stibnite Sb2S3 [Pnma, #62], substitutional Pt impurity at the Sb site (Pt_Sb), at the 4c position, 5 × S at ⟨d⟩ = 2.70 Å; DD-RSH-CAM (remark: this charge state isn't settled); distance from the Pt atom to its nearest neighbour, S (charge -1) 2.36 Å; displacement of the Pt atom from the lattice site (charge -1) 0.19 Å; distance from the Pt atom to its nearest neighbour, S (charge -3) 2.25 Å; displacement of the Pt atom from the lattice site (charge -3) 1.41 Å
cubic ZnS, substitutional Pt impurity at the Zn site (Pt_Zn); DD-RSH-CAM; distance from the Pt atom to its nearest neighbour, S (charge +2) 2.28 Å; displacement of the Pt atom from the lattice site (charge +2) 0.31 Å; distance from the Pt atom to its nearest neighbour, S (charge +1) 2.35 Å; displacement of the Pt atom from the lattice site (charge +1) 0.04 Å; distance from the Pt atom to its nearest neighbour, S (charge 0) 2.34 Å; displacement of the Pt atom from the lattice site (charge 0) 0.31 Å